At the PBEsol level, tetragonal lithium copper tin sulfide (Li2Cu2SnS4) [I-42m] shows an average electron effective mass of 0.11 m_0.